First-principles data

Calculations on a nanosheet of Sn₂S₃Se in Pmc2₁ (number of layers: 2) with PBE+D3(BJ) (remark: doubtful) yield an ionization energy of 6.08 eV.
With r²SCAN, we obtain for a Mo-on-W substitution (Mo(W)) (next to 10 Si) in W₂GeSi₃ in Cmmm (1 of 8 replaced) an average DOS within approximately ±0.4 eV of the Fermi level of 0.126 states/eV per atom.
With SevenNet-0 (machine-learned potential), we obtain for Sc₃In₂N₅ in R3̄m a ΔHf of -1.06 eV atom⁻¹.
With PBE, we obtain for a (110)-oriented surface of NbN in I4₁md (film thickness 7.2 Å) an ionization energy of 2.81 eV.
With PBEsol, we obtain for Ca₄Li₅Al₃ in P2/m a cell volume per atom of 23.2 Å³ per atom.
With revPBE, we obtain for a thin (001)-oriented layer of Ba₂IrO₄ (ca. 13 Å thick, in the ordered crystal's own setting, outermost Ba sites occupied by Sr) an average DOS within approximately ±0.2 eV of the Fermi level of 0.554 states/eV per atom.
Calculations on a neutral Li monovacancy (V(Li)) in LiAlO₂ in P4₁2₁2 (32-atom simulation cell) with PBE yield a net spin magnetization integrated over the cell of 1 Bohr magnetons and a largest atomic spin magnetic moment of 0.144 Bohr magnetons.
Calculations on Ga₄AlAs₅ in I4̄ with PBEsol yield a cell volume per atom of 23.0 Å³ per atom.
With PBE, we obtain for HfZrTiSiO₈ in I4̄m2 a hole effective mass mh* harmonically averaged over directions of 4.502 m0, a G_VRH of 73.87 GPa, a Young's modulus (Voigt–Reuss–Hill average) of 197.4 GPa, a C11 of 349.8 GPa, a C12 of 86.63 GPa and a C13 of 136.0 GPa.
With PET-OMat-S (machine-learned potential), we obtain for In₄Ga₄As₄Bi₃Sb in R3m a C44 of 20.27 GPa, a maximum zone-centre vibrational frequency of the computational cell of 224.4 cm-1, an alloy formation enthalpy from the R3m parent compounds InGaAsBi and InGaAsSb of 1.066 meV atom⁻¹, a polycrystalline Poisson's ratio ν (Hill average) of 0.261, a speed of sound (longitudinal, polycrystalline) of 3.489 km s⁻¹ and a polycrystalline transverse sound velocity of 1.984 km s⁻¹.
With PBEsol, we obtain for a neutral In monovacancy (V(In)) (next to 3 As and 1 Sb) in In₂Al₃As₄Sb in R3m (30-atom simulation cell) a mean radial displacement of the defect's first coordination shell (positive outward) of -0.405 angstrom and a max. displacement of host atoms of 0.482 angstrom.
Calculations on a neutral P monovacancy (V(P)) (site 2 of 2) in In₃Al₃P₂Sb₄ in P3m1 (36-site supercell, all Δμ = 0 relative to the elemental phases) with r²SCAN (remark: doubtful) yield a formation energy of 2.91 eV.
With PBEsol, we obtain for Sc₂InGaO₆ in P3̄m1 a lattice parameter a of 3.368 angstrom, a c-axis lattice parameter of 12.40 angstrom, a crystal density of 5.049 g/cm³, a mean distance to the closest neighbouring atom of 2.062 angstrom and a minimum atomic pair distance r_min of 1.944 angstrom.
With PBE, we obtain for Sc2FeCoRh2 in C2/m an average DOS within approximately ±0.4 eV of the Fermi level of 0.919 states/eV per atom, a spin polarization P close to the Fermi level of -15.01 %, a largest atomic spin magnetic moment of 2.347 Bohr magnetons and an alloy formation enthalpy from the Imma parent compounds ScFeRh and ScCoRh of -9.485 meV atom⁻¹.
Calculations on a N-on-C substitution (N(C)) (site 2 of 2) in ζ-Nb₄C₃ (1 of 12 replaced) with PBEsol yield an average DOS within approximately ±0.4 eV of the Fermi level of 0.335 states/eV per atom.
With PBEsol, we obtain for MgCdSnGeO₆ in R3 a polycrystalline transverse sound velocity of 3.687 km s⁻¹ and an elastic Debye temperature θD of 551.0 K.
Calculations on CsRbPtCl₆ in F4̄3m with r2SCAN+SOC yield a cell volume per atom of 29.3 Å³ per atom.
With PBE, we obtain for the (110) surface of CoNiSi2 in Pmc21 (11.0 Å film) a computed E_gap of 0.00 eV.
Calculations on a neutral Co monovacancy (V(Co)) in ε-CoSi (32-atom simulation cell) with PBEsol yield a mean radial displacement of the defect's first coordination shell (positive outward) of -0.032 angstrom and a max. displacement of host atoms of 0.087 angstrom.
Calculations on the (010) surface of Ga2AsP in Cm (11.7 Å film) with HSE06@PBE yield a computed smallest direct gap of 2.254 eV. Measurements on GaP0.5As0.5 (alloy, F-43m) find a smallest direct gap of 2.04 eV (polycrystal, 1e+17 carriers per cm³, 300 K, electroreflectance).
With HSE06, we obtain for CdTe a computed E_gap of 1.42 eV. In experiments on it, the band gap is 1.5 eV (bulk).
Calculations on a neutral S monovacancy (V(S)) (next to 1 Li) in Na₆LiAgS₄ in P1̄ (24-site supercell, all Δμ = 0 relative to the elemental phases) with rev-vdW-DF2 (remark: doubtful: it includes the strain energy of another functional's geometry) yield a formation energy of 4.25 eV.
With PBEsol, we obtain for Ge₉Si₅ in Cm a lattice parameter a of 6.832 angstrom, a lattice constant b of 3.944 angstrom and a c-axis lattice parameter of 22.63 angstrom.
With PBEsol, we obtain for a nanosheet of HfZrSn₂Se₈ (remark: doubtful) a work function φ of 5.81 eV.